Calculated properties

Crystal & Space group & System & Method & Remark & Result \\
\hline
pyrophanite (MnTiO3) & R-3 & - & GGA-PBE & not the ground state & magnetic moment per atom 1.0 μ_B/atom \\
Hf3TiS8 & P2/m & - & r2SCAN+D3(BJ) & - & hole effective mass m_h* harmonically averaged over directions 0.727 m₀ \\
tetragonal Ti4NbRu5 & P4/m & - & r2SCAN+SOC & - & electronic density of states near the Fermi level (within about 0.4 eV) 0.370 states/eV per atom \\
monoclinic ordered In0.75Ga0.25Se & Pm & two-dimensional (2D) nanosheet, 1 layer & HSEsol & doubtful & valence band maximum below the vacuum level 6.6 eV \\